Computed values

## cubic Ni3ZnC(100) surface in Pm-3m
r²SCAN results
r²SCAN adsorption energy E_ads of molecularly adsorbed H2: -0.68 eV

## spinel CuRh2S4(100) surface
r²SCAN results
r²SCAN adsorption energy E_ads of molecularly adsorbed H2: -0.25 eV

## tetragonal ThNi2Ge2(103) surface in I4/mmm
r²SCAN results
r²SCAN adsorption energy E_ads of molecularly adsorbed H2: -0.18 eV

## tetragonal LaThPbAs(001) surface in P4/nmm
r²SCAN results
r²SCAN adsorption energy E_ads of molecularly adsorbed H2: -0.19 eV

## tetragonal Ru2CuAl3(001) surface in P4/mmm
r²SCAN results
r²SCAN adsorption energy E_ads of molecularly adsorbed H2: -0.17 eV

## antiperovskite Ni3CdC(100) surface
r²SCAN results
r²SCAN adsorption energy E_ads of molecularly adsorbed H2: -0.51 eV